DFT results

1. WPdSi (space group I4mm): PET-OMat-S (machine-learned potential) heat of formation -0.02 eV/atom